Calculated properties

When monoclinic Mg2Zn3Se3Te2 (space group Cm) is calculated with DD-RSH-CAM+SOC, the calculated band gap is 2.6 eV. We ran PBE0-1/3+SOC on Na3H2F (space group Immm) and found that its volume is 13 Å³/atom. When orthorhombic Ta2Nb3 (space group Fmmm) is calculated with MACE-MPA-0 (machine-learned potential) (remark: without LO-TO splitting), the highest zone-center phonon frequency is 172 cm-1. When tetragonal Ti2Ag (space group I4/mmm) is calculated with PBEsol, the lowest optical phonon at the zone centre (negative if imaginary) is 130.7 cm⁻¹.